oxygen–nitrogen-vacancy complex in the vicinity of the Si(001)–Si2N2O interface, 0.2 Å into the Si from interface 1 by HSE06 (remark: one site in one model; includes a wider rearrangement of the stack; not checked against measurements) => binding energy (positive if bound) relative to a free O atom (charge -1 before and after) 7.36 eV
Ga DB (N_3 back-bonds) with added O, Si3N4 on polar GaN, near-interface, 0.6 Å into the GaN from interface 1, the Ga face, (0001), of GaN against Si3N4 by HSE06 (remark: one site in one model; the defect moves or rebonds away from this site; the site was built around H, so may be tight; a lower structure may be missing; the passivant also bonds to other atoms; not checked against measurements) => binding energy (positive if bound) relative to a free O atom (charge -1 before and after) 7.06 eV, binding energy (positive if bound) relative to a free O atom (Fermi level at the CBM of GaN) 7.06 eV
O-decorated V_N near the interface between Al2O3 and Al0.25Ga0.75N(0001), 1.5 Å into the Al0.25Ga0.75N from interface 1, the Ga face, (0001), of Al0.25Ga0.75N against Al2O3 by HISS (remark: one site in one model; the defect moves or rebonds away from this site; a lower state of another sort isn't counted; not checked against measurements) => binding energy (positive if bound) relative to a free O atom (Fermi level at the VBM of Al0.25Ga0.75N) 3.28 eV
Si dangling bond (backed by three Si) with added O near the interface of SiO2 on Si0.75Ge0.25(001) strained to Si, 0.8 Å into the Si0.75Ge0.25 from interface 2 by HSE06 (remark: one site in one model; the site was built around H, so may be tight; a lower structure may be missing; the passivant also bonds to other atoms; not checked against measurements) => binding energy (positive if bound) relative to a free O atom (charge -1 before and after) 5.99 eV, binding energy (positive if bound) relative to a free O atom (Fermi level at the VBM of Si0.75Ge0.25) 5.31 eV, binding energy (positive if bound) relative to a free O atom (Fermi level at mid-gap of Si0.75Ge0.25) 5.77 eV, binding energy (positive if bound) relative to a free O atom (Fermi level at the CBM of Si0.75Ge0.25) 5.99 eV